{"formula": "a-InGaZnO4 (cooled at 270 K/ps) with interstitial H", "case": "+1 charge, hydroxyl H on an O linked to Zn at 2.09 Å and In at 2.18, 2.23 Å, next O at 1.53 Å from H", "xc": "r2SCAN meta-GGA", "remark": "a learned potential made the glass; this method's wavenumbers just missed their lab check", "harmonic O–H bond-stretching wavenumber [cm^-1]": 2564, "r(O–H) [Å]": 1.027, "net charge on H by Bader partitioning [e]": 0.63}
{"formula": "interstitial hydrogen in amorphous indium gallium zinc oxide (In:Ga:Zn = 2:2:1)", "case": "-1 charge, hydroxyl H on an O linked to Ga at 1.94 Å and In at 2.23, 2.36 Å, next O at 1.87 Å from H", "xc": "r2SCAN meta-GGA", "remark": "a learned potential made the glass; this method's wavenumbers just missed their lab check", "harmonic O–H bond-stretching wavenumber [cm^-1]": 3376, "r(O–H) [Å]": 0.984, "net charge on H by Bader partitioning [e]": 0.62}